Computed values

Formula & Case & Method & Remark & Wave number (harmonic) [cm-1] \\
\hline
α-cristobalite SiO2(101) slab bearing 4.9 single silanols (≡Si-OH) per square nanometer of surface & band of the bend of OH bonded to Al (mixed with the motion of the slab's own bonds; the lower in wavenumber of 2 such; one mode per cell) at the reacting site before the step Al-O-H* + HfCl4 → Al-O-HfCl3* + HCl (earlier: AlMe3 monomer binds at O-H and loses Me as CH4, then H2O replaces the grafted group's Me with OH, releasing CH4 (twice)), 1.6 nm² supercell & r²SCAN+rVV10 & such values missed their lab check in r2SCAN+rVV10; less sure, as it couples to atoms that were held & 701 \\